## ZnSiCS (R3m, No. 160), (11-20)-oriented surface, slab thickness = 6.6 Å
PBEsol results
mean distance to the nearest neighbour: 1.951 Å
distance between the film's outermost nuclei: 6.011 Å
shortest distance between two atoms: 1.767 Å

## clinopyroxene magnesium metagermanate, (001)-oriented surface, slab thickness = 7.6 Å
PBE results
electron affinity: 4.6 eV

## Tl3AsSeS2 (Cm)
PBE results
transverse speed of sound in a polycrystal: 0.793 km/s
elastic Debye temperature: 85.26 K

## ordered ZnS0.5Se0.5 (P3m1, No. 156), aluminum on the zinc site (Al_Zn) (next to 1 S and 3 Se), site fraction 1/18
PBEsol results
remark: doubtful
net spin moment of the cell: 0.242 μB
largest spin moment on one atom: 0.010 μB

## HfTiN2Cl2 (Pmm2), neutral N vacancy (site 1 of 2), 24-atom cell
PBE+D3(BJ) results
remark: doubtful: the moment doesn't fit the electron count, so bands are partly filled on this k-mesh
computed widest gap near the Fermi level: 1.390 eV
computed gap between filled and empty levels: 0.000 eV

## TiSi2O6 (C2), neutral O vacancy (site 3 of 3), 36-atom cell
RPBE results
computed widest gap near the Fermi level: 2.687 eV
computed gap between filled and empty levels: 2.687 eV

## TiGeSi2N4O2 (P1, No. 1)
PBE results
remark: doubtful: it includes the strain energy of another functional's geometry
formation energy: -1.4 eV/atom

## In2Ga3P2As3 (Imm2), (010) surface, 4.1 Å film
LDA results
remark: doubtful: it includes the strain energy of another functional's geometry
surface energy: 0.6 J/m2